DFT results

## La3ZnO (Cmcm)
r²SCAN+rVV10 results
crystal density: 6.69 g cm⁻³
energy above the convex hull of competing phases: 37 meV atom⁻¹
cohesive energy: 4.80 eV per atom
density of states at the Fermi energy: 0.66 per eV per atom

## Cu5Au (Cmmm)
r²SCAN+rVV10 results
crystal density: 11.54 g cm⁻³
energy above the convex hull of competing phases: 8 meV atom⁻¹
cohesive energy: 4.08 eV per atom
density of states at the Fermi energy: 0.29 per eV per atom

## Na8Au3 (R-3m)
r²SCAN+rVV10 results
crystal density: 5.12 g cm⁻³
energy above the convex hull of competing phases: 53 meV atom⁻¹
cohesive energy: 2.00 eV per atom
density of states at the Fermi energy: 0.30 per eV per atom

## Ba3Ag8 (C2/m)
r2SCAN results
crystal density: 7.00 g cm⁻³
energy above the convex hull of competing phases: 29 meV atom⁻¹
cohesive energy: 2.86 eV per atom
density of states at the Fermi energy: 0.34 per eV per atom

## CaCu2Al3 (P6/mmm)
r2SCAN results
crystal density: 4.06 g cm⁻³
energy above the convex hull of competing phases: -9 meV atom⁻¹
cohesive energy: 3.80 eV per atom
density of states at the Fermi energy: 0.25 per eV per atom

## wurtzstannite Cu2ZnGeS4
r2SCAN results
crystal density: 4.40 g cm⁻³
energy above the convex hull of competing phases: 6 meV atom⁻¹
cohesive energy: 3.67 eV per atom
expt.: density 4.35 g/cm³ (orthorhombic)

## Hf3PbN (Cmcm)
r2SCAN results
crystal density: 13.57 g cm⁻³
energy above the convex hull of competing phases: 11 meV atom⁻¹
cohesive energy: 6.20 eV per atom
density of states at the Fermi energy: 0.37 per eV per atom

## Ni2BiS (Pmma)
r2SCAN results
crystal density: 8.15 g cm⁻³
energy above the convex hull of competing phases: 44 meV atom⁻¹
cohesive energy: 3.87 eV per atom
density of states at the Fermi energy: 0.52 per eV per atom

## Hf2ZnSb3 (P-4m2)
r2SCAN results
crystal density: 9.86 g cm⁻³
energy above the convex hull of competing phases: 0 meV atom⁻¹
cohesive energy: 4.09 eV per atom
density of states at the Fermi energy: 0.45 per eV per atom

## CuMg2IrO6 (P21/c)
r2SCAN results
crystal density: 6.46 g cm⁻³
energy above the convex hull of competing phases: 48 meV atom⁻¹
cohesive energy: 4.75 eV per atom
density of states at the Fermi energy: 0.04 per eV per atom

## 3R-TaS2
r²SCAN+rVV10 results
crystal density: 6.90 g cm⁻³
energy above the convex hull of competing phases: -11 meV atom⁻¹
density of states at the Fermi energy: 0.59 per eV per atom
expt.: TaS2 (phase not stated): density 6.86 g/cm³

## Mg8Au6Al (R-3)
r2SCAN results
crystal density: 7.94 g cm⁻³
energy above the convex hull of competing phases: 13 meV atom⁻¹
cohesive energy: 3.06 eV per atom
density of states at the Fermi energy: 0.35 per eV per atom